First-principles data

| Crystal | Symmetry | Theory | Result |
|---|---|---|---|
| Zr3RhIrIn3 | P-6 | r2SCAN | elastic constant C11 215 GPa; elastic constant C12 98.8 GPa; elastic constant C13 95.4 GPa; elastic constant C33 173 GPa; elastic constant C44 72.8 GPa |
| orthorhombic IrPSe | Pbca | r2SCAN | elastic constant C44 81.2 GPa; elastic constant C55 98.7 GPa; elastic constant C66 98.7 GPa |
| tetragonal SrMgAuGe2 (strontium magnesium gold germanide) | I-4m2 | r2SCAN | elastic constant C11 121 GPa; elastic constant C12 31.4 GPa; elastic constant C13 42.1 GPa; elastic constant C33 123 GPa; elastic constant C44 45.3 GPa; elastic constant C66 30.0 GPa |
| tetragonal Y3Cu2Au intermetallic | P4/mmm | r2SCAN | elastic constant C11 128 GPa; elastic constant C12 55.8 GPa; elastic constant C13 57.9 GPa; elastic constant C33 128 GPa; elastic constant C44 36.5 GPa; elastic constant C66 36.4 GPa |
| monoclinic C6H4N2O7U | C2 | r2SCAN+rVV10 | elastic constant C11 25.0 GPa; elastic constant C12 9.6 GPa; elastic constant C13 4.7 GPa; elastic constant C22 55.7 GPa; elastic constant C23 19.7 GPa; elastic constant C33 49.3 GPa |
| triclinic FeCr2TiO6 (iron chromium titanium oxide) | P1 | r2SCAN+U | elastic constant C11 342 GPa; elastic constant C12 164 GPa; elastic constant C13 155 GPa; elastic constant C22 342 GPa; elastic constant C23 149 GPa; elastic constant C33 303 GPa |
| tetragonal La2CuAl7 intermetallic | P4mm | r2SCAN | elastic constant C11 134 GPa; elastic constant C12 40.5 GPa; elastic constant C13 57.5 GPa; elastic constant C33 136 GPa; elastic constant C44 61.1 GPa; elastic constant C66 56.4 GPa |
| monoclinic Sc4GaTe3 (scandium gallium telluride) | P2/c | r2SCAN | elastic constant C44 46.0 GPa; elastic constant C55 49.0 GPa; elastic constant C66 38.2 GPa; elastic constant C15 -13.6 GPa; elastic constant C25 10.8 GPa; elastic constant C35 -0.8 GPa |